DFT results

Lu₆ZnIn₂ intermetallic in P6̄2m, hexagonal | PET-OMat-S (machine-learned potential) | VRH shear modulus G: 19.95 GPa | E_VRH: 53.40 GPa | elastic modulus C11: 82.60 GPa | elastic modulus C12: 52.65 GPa | elastic modulus C13: 43.91 GPa | elastic modulus C33: 60.44 GPa